PBE gives AlGa2In3N6(10-10) (P31m, trigonal) (15.2 Å film) an ionization potential of 5.3 eV.

SevenNet-l3i5+D3(BJ) (machine-learned potential) gives a 2D sheet of monoclinic diarsenic tritelluride (2 layers) a cleavage energy of 0.5 J/m².